## V3W (Cmcm)
r2SCAN+rVV10 results
D(E) averaged from about 0.2 eV below to about 0.2 eV above E_F: 1.256 states/eV per atom

## triclinic ordered InTe₀.₅S₂.₅ (P1)
PET-OMAD-S (machine-learned potential) results
E_f: -0.27 eV/atom

## tetragonal copper thallium gallium selenide Cu₂TlGaSe₄ (I4̄2m)
HSE06 results
remark: doubtful: the gap is so narrow that the bands may be inverted
electron effective mass m*: 0.04 m_0

## orthorhombic B2 N1 P1 (Pmn2₁), -1.5% uniaxial strain along [010]
r2SCAN results
E_strained − E_unstrained: 3.775 meV/atom
uniaxial stress σ (positive in tension): -9.108 GPa

## orthorhombic CaCuAg intermetallic (Imma)
r2SCAN+rVV10 results
V/N: 19.2 Å³/atom

## trigonal Ba1 Si1 Sn1 Sr1 Zn2 (P3m1)
PBEsol results
remark: without LO-TO splitting
highest phonon wavenumber at q = 0 (without LO–TO splitting): 244 cm⁻¹

## hexagonal vanadium silver copper carbide V₄AgCuC₂ (P6̄m2)
PBEsol results
bulk modulus: 183 GPa

## orthorhombic C1 La4 S2 (Cmmm)
PBEsol results
resistivity ρ at 300 K: 45.7 μΩ-cm